reaction Sc(CH3C(O)CHC(CH2)O)* → Sc* + CH3C(O)CHC(CH2)O* on Sc/Si-terminated ScSi(010) (axes c < a < b) / rev-vdW-DF2 (remark: the saddle has no imaginary mode on a rigid slab) / breaking Sc-O bond distance at the TS: 4.19 angstrom / Bader charge on the adsorbate in the transition state (net): -1.07 e / ZPE difference between transition state and initial state: 0.04 eV